Computed values

| Formula | Space group | Case | Theory | Remark | Result | experimental value |
|---|---|---|---|---|---|---|
| B2 CoAl | Pm-3m | - | LDA | doubtful | density of states within about 0.4 eV of the Fermi energy 0.434 states/eV per atom | - |
| 3C-SiC(110) surface | F-43m | 9.3 Å film, hydrogen-capped | PBE+D3(BJ) | - | E_vac − E_CBM 3.06 eV | - |
| cubic SrCl2(111) surface | - | 16.0 Å film | HSE06@PBE | - | valence band maximum below the vacuum level 8.22 eV | - |
| Ti3NbCo8 | P-4m2 | - | PBEsol | - | density of states within about 0.4 eV of the Fermi energy 1.433 states/eV per atom | - |
| Hf2Se3S | - | sheet | PET-OMAD-S (machine-learned potential) | doubtful: the cell and its end members may not have kept one structure | mixing energy relative to isostructural HfSe2 and HfS2 sheets 0.126 meV atom⁻¹ | - |
| MnFeP2Te6 | R3 | nanosheet, 1 layer | rVV10 | - | magnetic moment 0.26 Bohr magnetons per atom | - |
| Ti4O5 | I4/m | (100) surface, 9.9 Å film | PBE | - | average nearest-neighbor distance 1.999 Å; film thickness measured between the outermost atomic centers 9.171 Å; minimum distance between any two atoms 1.896 Å | - |
| AlTaO4 | Cmmm | - | PBE | - | conduction-band effective mass 0.87 m_0 | - |
| HfNbTi2O8 | P1 | neutral Nb antisite on the Ti site (Nb_Ti) (site 1 of 2), 36-atom cell | PBEsol | doubtful | density of states within about 0.4 eV of the Fermi energy 0.235 states/eV per atom | - |
| TiAl4 | - | (100) thin film, about 11 Å thick ({210} on the underlying cubic axes) | PBEsol | - | density of states within about 0.2 eV of the Fermi energy 0.556 states/eV per atom | - |
| Al4N3F3(100) surface | C2 | 4.1 Å film | PBE | - | surface energy 1.77 J/m2 | - |
| WGe2 | I4/mmm | neutral W vacancy, 27-atom cell, W-rich | PBE | - | ΔEf 1.22 eV | - |
| BeZnO2(110) surface | I-42d | 6.1 Å film | PBE | - | average nearest-neighbor distance 1.675 Å; film thickness measured between the outermost atomic centers 4.898 Å; minimum distance between any two atoms 1.540 Å | - |
| Sn3Si3Ge10 | Imm2 | neutral Ge-on-Sn antisite (next to 2 Ge and 2 Si), 32-atom cell | PBE | - | average displacement of first-nearest-neighbor atoms away from the defect site -0.113 Å; maximum change in position of a host atom 0.118 Å | - |
| 6H-ZnS(10-10) surface | - | 4.4 Å film | PBE | - | valence band maximum below the vacuum level 4.96 eV | ZnS (phase not stated): ionisation energy = 7.5 eV (photothreshold) |
| CdZnS2 | P3m1 | - | HSE06@PBE | - | calculated E_gap 2.43 eV | - |
| Nb4S5Se3 | P3m1 | - | LDA | doubtful: the average over energy may be far from the value at the Fermi level itself, and can even change the other way | density of states within about 0.4 eV of the Fermi energy 0.703 states/eV per atom | - |
| HfSSe | - | nanosheet | PW91 | - | calculated maximum gap around the Fermi energy 0.820 eV; calculated ε(lowest unoccupied) − ε(highest occupied) 0.820 eV | - |
| YInScAlN4 | P2/m | - | PBE | doubtful | conduction-band effective mass 0.50 m_0 | - |
| SrPd2Ge2(100) surface | I4/mmm | 6.6 Å film | r2SCAN | - | electron work function 3.65 eV | - |
| cubic SrTiO3 | Pm-3m | - | mBJ | - | calculated maximum gap around the Fermi energy 2.773 eV; calculated ε(lowest unoccupied) − ε(highest occupied) 2.773 eV | band gap = 3.2 eV (bulk) |
| Ba3ZrSnO7 | I4mm | neutral Ba monovacancy (V_Ba) (site 1 of 3), 24-atom cell | PBE | - | net spin magnetic moment per cell 2 Bohr magnetons; largest local magnetic moment (spin contribution) 0.251 Bohr magnetons | - |
| GeSb2Se4 | R3m | nanosheet, 1 layer | HSE06 | doubtful | valence band maximum below the vacuum level 5.13 eV | - |
| Ta2N | P-3m1 | O at the N position (O_N), 1 in 9 | MACE-MPA-0 (machine-learned potential) | - | substitution energy E_sub -0.76 eV | - |